Calculated properties

Calculations on Bi₄GeTe₇ [P3̄m1, no. 164] with r²SCAN+D4 yield a surface tellurium vacancy formation energy of 1.52 eV. With r²SCAN+D4, we obtain for YBiTe₃ [R3m, no. 160] a surface tellurium vacancy formation energy of 0.85 eV. With r²SCAN+D4, we obtain for SbSiTe₃ [R3̄, no. 148] a surface tellurium vacancy formation energy of 1.61 eV.